{"compound": "Co4CuAl5", "space_group": "P4/mmm", "method": "MACE-MPA-0 (machine-learned potential)", "lowest optical phonon at the zone centre (negative if imaginary) [cm⁻¹]": 94.30}
{"compound": "LaAg2SnGe", "space_group": "I4mm", "method": "PBEsol", "lowest optical phonon at the zone centre (negative if imaginary) [cm⁻¹]": 41.24}
{"compound": "CoCuSn2", "space_group": "P-6m2", "method": "r2SCAN", "lowest optical phonon at the zone centre (negative if imaginary) [cm⁻¹]": 78.66}
{"compound": "Fe8Al3", "space_group": "R-3m", "method": "PBEsol", "lowest optical phonon at the zone centre (negative if imaginary) [cm⁻¹]": 112.8}
{"compound": "IrNiSn4", "space_group": "P4/mmm", "method": "MACE-MPA-0 (machine-learned potential)", "lowest optical phonon at the zone centre (negative if imaginary) [cm⁻¹]": 70.28}
{"compound": "RbScTe2", "space_group": "R-3m", "method": "PET-OMat-S (machine-learned potential)", "lowest optical phonon at the zone centre (negative if imaginary) [cm⁻¹]": 62.24}
{"compound": "ScMoO4F", "space_group": "C2/m", "method": "PBEsol", "lowest optical phonon at the zone centre (negative if imaginary) [cm⁻¹]": 36.56}
{"compound": "TiGeN2O", "space_group": "Cc", "method": "PBEsol", "lowest optical phonon at the zone centre (negative if imaginary) [cm⁻¹]": 129.2}
{"compound": "FePtPdNi", "space_group": "R3m", "method": "PBEsol", "lowest optical phonon at the zone centre (negative if imaginary) [cm⁻¹]": 65.83}
{"compound": "AgIn2Sn2", "space_group": "I4mm", "method": "PBEsol", "lowest optical phonon at the zone centre (negative if imaginary) [cm⁻¹]": 20.93}
{"compound": "ZrCo2Ni4", "space_group": "I4/mmm", "method": "EAM (force field)", "lowest optical phonon at the zone centre (negative if imaginary) [cm⁻¹]": 98.91}
{"compound": "CdGaSbSe", "space_group": "R3m", "method": "PBEsol", "lowest optical phonon at the zone centre (negative if imaginary) [cm⁻¹]": 38.35}
{"compound": "Co3Ga2", "space_group": "P4/mmm", "method": "PBEsol", "lowest optical phonon at the zone centre (negative if imaginary) [cm⁻¹]": 83.33}
{"compound": "AgZn4", "space_group": "I4/mmm", "method": "PET-OMat-S (machine-learned potential)", "lowest optical phonon at the zone centre (negative if imaginary) [cm⁻¹]": 53.85}
{"compound": "InAl2NP2", "space_group": "Imm2", "method": "SevenNet-0 (machine-learned potential)", "lowest optical phonon at the zone centre (negative if imaginary) [cm⁻¹]": 98.68}
{"compound": "IrRhPd", "space_group": "P-3m1", "method": "PBEsol", "lowest optical phonon at the zone centre (negative if imaginary) [cm⁻¹]": 59.13}
{"compound": "Y2ScTe2", "space_group": "P4/mbm", "method": "PBEsol", "lowest optical phonon at the zone centre (negative if imaginary) [cm⁻¹]": 66.14}
{"compound": "Hf2Zr2VN5", "space_group": "C2/m", "method": "PET-OMat-S (machine-learned potential)", "lowest optical phonon at the zone centre (negative if imaginary) [cm⁻¹]": -40.49}
{"compound": "Ba2Ga3Si", "space_group": "P-6m2", "method": "SevenNet-l3i5 (machine-learned potential)", "lowest optical phonon at the zone centre (negative if imaginary) [cm⁻¹]": -40.12}
{"compound": "Pt4NiAg", "space_group": "P4/mmm", "method": "PBEsol", "lowest optical phonon at the zone centre (negative if imaginary) [cm⁻¹]": 56.11}
{"compound": "RuNi4Al5", "space_group": "P4/mmm", "method": "PBEsol", "lowest optical phonon at the zone centre (negative if imaginary) [cm⁻¹]": 93.02}
{"compound": "LaPtGe2", "space_group": "Cmcm", "method": "PET-OMAD-S (machine-learned potential)", "lowest optical phonon at the zone centre (negative if imaginary) [cm⁻¹]": -41.47}
{"compound": "Y4Ag2ZnAl", "space_group": "R-3m", "method": "PET-OMat-S (machine-learned potential)", "lowest optical phonon at the zone centre (negative if imaginary) [cm⁻¹]": 54.03}
{"compound": "Bi5SbSe2Te7", "space_group": "Cm", "method": "PET-OMat-S+D3(BJ) (machine-learned potential)", "lowest optical phonon at the zone centre (negative if imaginary) [cm⁻¹]": 32.57}